Simulation summary

formula  symmetry  system  theory  remark  result
stack of α-In2Se3-type Ga2Se3 (fourfold side up), α-In2Se3-type Ga2Se3 (fourfold side down) and α-In2Se3-type Ga2Se3 (fourfold side up) (bottom to top) in AcBbA BcCaB CbAaC stacking  -  sites labeled bottom to top, uppercase for anions and lowercase for cations  optB86b-vdW  not checked against measurements  ⟨φ⟩_2 − ⟨φ⟩_1 (layer averages of the electrostatic potential at the atoms, numbered from the lowest layer) -14.0 mV; ⟨φ⟩_3 − ⟨φ⟩_2 (layer averages of the electrostatic potential at the atoms, numbered from the lowest layer) 49.1 mV
In1 Pd1 Sr1  Pnma, No. 62  structure optimized with r2SCAN, axes chosen so that c > a > b  hybrid DFT (HSE06)  -  G/A (ballistic) across (001) 0.266 ×10¹⁵ S/m²; G/A (ballistic) across (100) 0.310 ×10¹⁵ S/m²; G/A (ballistic) across (010) 0.503 ×10¹⁵ S/m²; G/A (ballistic) across (110) 0.487 ×10¹⁵ S/m²; G/A (ballistic) across (101) 0.300 ×10¹⁵ S/m²; G/A (ballistic) across (011) 0.465 ×10¹⁵ S/m²
amorphous multicomponent oxide with In, Ga and Zn cations in a mole ratio of 3:1:2  -  In atom (bonded to 6 O at 2.14 to 2.42 Å), undefected host, quenched structure no. 4  HSE06 on r2SCAN geometries  such values missed their lab check, which had only other elements; a learned potential made the glass  ¹¹⁵In NMR quadrupolar coupling parameter C_Q 135 MHz
amorphous Hf2Si2O5N2  -  reaction Si-N + H2O → Si-OH + H-N of one molecule with one Si-N bond, at one 1.69 Å bond picked for a low transition state, with the attacked Si bonded to 3 O and 1 N, and the leaving N to 1 Si and 3 Hf at angles of 95°, 97° and 138° to the bond  rev-vdW-DF2 on r2SCAN+rVV10 geometries  barely checked against measurements; a learned potential made the glass; other bonds change too; probably about 0.2 eV too low, to judge by coupled cluster on molecules; the search is unsure in glasses with a metal; the attacked bond doesn't fully break  transition state energy ETS (referenced to the free gas and pristine glass) 0.24 eV
amorphous phase of InGaZnO₄ (3 K/ps quench)  -  O atom (bonded to 2 In and 2 Ga; 3.24 Å from the defect) at an O vacancy (charge +2; the missing O was bonded to 3 In; nearest metals In at 2.2 Å, In at 2.3 Å, In at 2.4 Å, Zn at 2.8 Å and Ga at 3.4 Å)  DFT (r2SCAN)  such values missed their lab check; a learned potential made the glass; includes a lasting rearrangement of the glass  C_Q (e²qQ/h) of ¹⁷O -1.94 MHz; ηQ 0.88
6-atom Sn cluster on the clean buckled-dimer Si(100)-p(2×2) surface  -  unreacted adsorbed state  r2SCAN+rVV10  this method missed its lab check; a larger cell may hold a lower, longer shape; the flat form isn't level  energy of the heaped or upright form less the flat-lying form 0.52 eV
dissociation of adsorbed Ru(C₂H₅) into Ru* and C₂H₅* on Ru(101̄5)  -  -  r2SCAN+rVV10//rev-vdW-DF2  this method puts whole depositions too far uphill  reaction energy E_rxn, non-interacting separate adsorbates 0.13 eV
amorphous multicomponent oxide with In, Ga and Zn cations in a mole ratio of 10:1:1  -  Ga atom (bonded to 4 O; 3.84 Å from the defect) at an O vacancy (charge 0; the missing O was bonded to 3 In; nearest metals In at 1.4 Å, In at 2.1 Å, In at 2.2 Å, In at 3.2 Å and In at 3.6 Å)  DFT (r2SCAN)  such values missed their lab check; a learned potential made the glass  ⁷¹Ga NMR quadrupolar coupling parameter C_Q -10.7 MHz; ηQ 0.08
amorphous multicomponent oxide with In, Ga and Zn cations in a mole ratio of 1:3:6  -  O atom (bonded to 1 In, 1 Ga and 2 Zn at 1.97 to 2.27 Å), undefected host, quenched structure no. 3  r2SCAN with semicore states  such values missed their lab check; a learned potential made the glass  C_Q (e²qQ/h) of ¹⁷O 1.93 MHz
a proton bound to O at the 180° domain wall on (100) in tetragonal PbTiO3  -  with a and b clamped to SrTiO3, charge +1, defect at (0, 0.5, 0.5) of the non-polar parent's cell, one defect per 65 Å² of wall, wall moving held flat  r2SCAN+rVV10  not checked against measurements  activation energy for motion of an equal area of pristine domain wall 0.317 eV
reaction NiCp(NO)* + O* → Ni(cyclo[CCHCHCHCH])(NO)* + OH* on Ni(111)  -  -  harmonic transition-state theory on r2SCAN+rVV10//rev-vdW-DF2  the same calculation in rev-vdW-DF2 missed its lab check on barriers; a ligand is bound by another atom than usual  log10(k_rev/s⁻¹) at 300 °C, per site at unit coverages 0.8
the gas-phase dissociative electron attachment e⁻ + In(O)H → InH + O⁻  -  -  ωB97M-V//ωB97X-D3(BJ)  not checked against measurements  Eth (thermochemical, 0 K) 1.77 eV
Cu2O(100) with 5.6 bridging OH per nm² (a model of copper's native oxide)  -  full inhibitor layer of acetic acid (bound by AcOH + OH* → C2H3O2* + H2O), 1.43 nm² cell, 5.6 molecules per nm²  optB88-vdW//r2SCAN+rVV10  r2SCAN+rVV10 missed its lab check on layers' densities and losses  mean reaction energy per molecule -0.26 eV; adsorption reaction energy of the weakest-bound molecule in the layer (negative = exothermic) -0.14 eV
Ge  -  copper substitutional, defects of charge -3 at 1 × 10²⁰ cm⁻³, no scattering by free electrons or holes  HSE06 (partly with r2SCAN force constants) + T-matrix and Boltzmann transport  the same calculation in r2SCAN missed its lab check on dopants that give free carriers; from a small supercell, whose images affect the defect strongly  mean inverse phonon lifetime at 0.5 THz from defect-induced force-constant changes alone 0.070 ns⁻¹; mean inverse phonon lifetime at 1 THz from defect-induced force-constant changes alone 1.3 ns⁻¹; mean inverse phonon lifetime at 1.5 THz from defect-induced force-constant changes alone 11 ns⁻¹; mean inverse phonon lifetime at 2 THz from defect-induced force-constant changes alone 110 ns⁻¹; mean inverse phonon lifetime at 3 THz from defect-induced force-constant changes alone 60 ns⁻¹; mean inverse phonon lifetime at 4 THz from defect-induced force-constant changes alone 15 ns⁻¹
amorphous MoO₃ with 4.1 OH/nm² (model of the native oxide on Mo)  -  reaction O-H* + Hf(NMe2)4 → O-Hf(NMe2)3* + HNMe2 (Hf(NMe2)4 = tetrakis(dimethylamido)hafnium) at a full inhibitor layer of acetic acid (bound by AcOH + OH* → C2H3O2* + H2O; 4.1 per nm²), less one molecule per cell,, lateral cell area 1.46 nm², under 10 Pa of gas  transition-state theory on optB88-vdW//r2SCAN+rVV10  not checked against measurements; a structure isn't fully relaxed; from a constrained structure, not a true saddle; one patch of a glass that a learned potential made; the reference layer relaxed to a lower form; the true top may be higher; with estimated vibrations  log10 of the reaction probability at 250 °C 0.0
surface reaction SiHN(C(CH₃)(NCH₃))(CH₃)(ads) → Me-amd(ads) + SiH(ads) on RhSi(011) (MnP structure, Si termination, b < a < c)  -  Me-amd: N,N'-dimethylacetamidinate  optB88-vdW//rev-vdW-DF2  the same calculation in rev-vdW-DF2 missed its lab check; the saddle has no imaginary mode on a rigid slab  activation energy (Ea) relative to the adsorbed reactant state 0.78 eV